Simulation summary

HSE06 (partly with r2SCAN force constants) + T-matrix and Boltzmann transport run on indium gallium zinc oxide (space group R3m), erbium-on-gallium substitution, ordered model, neutral, 1e20 defects/cm³ (remark: the same calculation in r2SCAN missed its lab check; the real, disordered material conducts heat much less well) finished: average phonon-defect scattering rate at 1 THz = 0.32 ns⁻¹, average phonon-defect scattering rate at 1.5 THz = 2.7 ns⁻¹
rev-vdW-DF2 run on OH adlayer on the Al/Ru-terminated RuAl(110) surface, 1.01 nm² cell (remark: the surface itself rearranges) finished: work function at a coverage of 13.8 per nm² = 3.74 eV, mean Bader charge per adsorbate at 13.8 per nm² = -0.76 e, work function at a coverage of 15.8 per nm² = 3.77 eV, mean Bader charge per adsorbate at 15.8 per nm² = -0.78 e
HISS run on near-interface N dangling bond with two Si back bonds for Si3N4 on polar-oriented Al0.25Ga0.75N, 1.8 Å into the amorphous Si3N4 from interface 2, the N face, (000-1), of Al0.25Ga0.75N against Si3N4, total charge 0, reaction: N• + H2 → N-H + H (remark: one path at one site in one model; the dangling bond's spin starts on another atom; not checked against measurements) finished: ΔE_rxn (separated reactants → separated products) = -0.26 eV
r2SCAN-D4/SMD//B3LYP-D4 with 12 explicit outer waters run on reaction [VO(NH3)(H2O)4]²⁺ ⇌ [VO(NH3)(OH)(H2O)3]⁺ + H⁺ in aqueous solution (remark: the same calculation in ωB97M-V/SMD missed its lab check; the method's mean absolute error on like measurements is 2.6 log units) finished: pK_a at 25 °C = 2.7
PBEsol on HSE06 geometries run on ZrSiO4 (space group I41/amd), vacancy of O next to interstitial H, charge -2, spin 1/2, about C1 symmetry, nucleus: O with 1 Si at 1.72 Å and 2 Zr at 2.11 to 2.23 Å, 3.81 Å from the atom with the most spin finished: isotropic hyperfine parameter a for ¹⁷O = -18.8 MHz, uniaxial hyperfine constant b of the oxygen-17 nucleus (A∥ = a + 2b) = -1.81 MHz, Voronoi spin population of the atom = 0.015 electrons
HSE06 run on diamond cubic silicon (space group Fd-3m), tin at a substitutional site paired with tellurium at a substitutional site, net spin 1 μB at charge +1 and 0 μB at charge 0 (remark: depends on the cell's size) finished: offset ΔQ of the potential energy curve minima for charge states +1 and 0 = 0.40 amu^½ Å, largest atom displacement on changing charge state, +1/0 = 0.03 Å
HSE06 run on interstitially incorporated O close to where the SiO2 film meets the 4H-SiC(1-100) substrate, 0.0 Å into the 4H-SiC from interface 2, bonded to 2 Si at charge +1, bonded to 2 Si at charge -2 (remark: one site in one model; one charge is only metastable; the defect moves or rebonds away from this site; this method missed its lab check) finished: vertical +1-to-0 level measured from the valence band maximum of 4H-SiC = 0.46 eV, ionic relaxation energy in charge state 0 after a vertical transition from charge state +1 = 0.55 eV, total mass-weighted displacement, +1/0 = 1.1 amu^½ Å
HSE06 run on O-site C with added H close to the a-SiO2/a-InGaZnO4 interface, 4.0 Å into the amorphous InGaZnO4 from interface 1 (remark: one site in one model; the passivant doesn't stay bonded at the defect; its depth differs with its charge; this method missed its lab check) finished: isotropic C-13 HFC of the atom with the most spin, q = +6 = 143.7 MHz
r2SCAN ΔSCF on r2SCAN+rVV10 geometries run on (101) facet of SiO2 in the α-cristobalite phase capped with 4.9 Cl per nm², surface Cl atom (bonded to Al of the adsorbate; 0.6 Å above the adsorbate-free surface's top heavy atom) beside reacted AlMe2Cl (split into CH3AlCl2 (with Cl from the slab, on Cl) and CH3 (on Si)), coverage 0.61 per nm² (remark: its lab check passed, but had no case like this; other products may be lower) finished: E_B(Cl 2p3/2) (adsorbate-free surface E_vac = 0, calibrated to one experimental line) = 204.61 eV
binary-encounter-Bethe (BEB) theory on G0W0 levels//ωB97X-D3(BJ) run on gaseous TePh2, name: diphenyltellurium (remark: not checked against measurements) finished: total electron impact ionisation cross-section at 8 eV = 0.226 Å², total electron impact ionisation cross-section at 10 eV = 1.41 Å², total electron impact ionisation cross-section at 12 eV = 3.70 Å², total electron impact ionisation cross-section at 15 eV = 7.89 Å², total electron impact ionisation cross-section at 20 eV = 15.2 Å², total electron impact ionisation cross-section at 30 eV = 25.4 Å²
HSE06 on r2SCAN+rVV10 geometries run on a free-standing (001) film of 6 cation layers cut from polar orthorhombic (Pca21) ZrO2, polar axis c, with 2 HCl taken up on each face per 27 Å² cell, faces named by its polarization as cut (remark: not checked against measurements; the film left that phase as it relaxed, and what it became depends on the search; rough, as the bare film leaves this phase) finished: mean HCl uptake energy per molecule, relative to the adsorbate-free film (negative if downhill) = -1.147 eV
RPBE-D3(0) on r2SCAN+rVV10 geometries run on one He atom on free-standing pristine monolayer 1H-MoTe2, in its well within the opening finished: net spin magnetic moment μ_s = 0.00 μ_B, m_opp,max within the PAW sphere = 0.72 μ_B, m_max in the PAW sphere = 0.72 μ_B
r2SCAN on HSE06 geometries run on monoclinic hafnium oxide (space group P2_1/c), osmium-on-hafnium substitution, charge -1, spin 1/2, about C1 symmetry, nucleus: Hf with 7 O at 2.05 to 2.23 Å, 3.16 Å from the atom with the most spin (remark: hardly checked against measurements for such a metal; the isotropic part lacks core polarization) finished: isotropic hyperfine coupling constant of ¹⁷⁷Hf = 19.2 MHz, ¹⁷⁷Hf dipolar HFC A_dip (A∥ = A_iso + 2A_dip) = 0.41 MHz
optB88-vdW//rev-vdW-DF2 run on SiClI3 adsorbed on tetragonal MoSi2(110) with mixed Mo/Si termination (remark: the same calculation in rev-vdW-DF2 missed its lab check) finished: adsorption energy E_ads (negative = bound) = -3.15 eV, formation energy (gas-phase reference states: HCl, SiH4, HI, H2) = -5.99 eV
r2SCAN run on wurtzite gallium nitride, calcium-on-gallium substitution paired with a fluorine-on-nitrogen substitution, charge -1, atom: N with 3 Ga at 1.87 to 1.90 Å and 1 Ca at 2.26 Å, 2.3 Å from the defect finished: ground-state partial charge on nitrogen from Bader analysis = -1.65 e, defect-induced change in the Bader charge on nitrogen = -0.04 e
r2SCAN run on amorphous indium-zinc oxide (2:1 In:Zn), O atom (bonded to 3 In and 1 Zn; 2.92 Å from the defect) at an O vacancy holding one H (charge +1; as H on metal; the missing O was bonded to 3 In and 1 Zn; nearest metals Zn at 2.0 Å, In at 2.1 Å, In at 2.2 Å, In at 2.8 Å and In at 3.5 Å) (remark: such values missed their lab check; a learned potential made the glass) finished: ¹⁷O C_Q = -1.81 MHz, electric field gradient asymmetry parameter = 0.85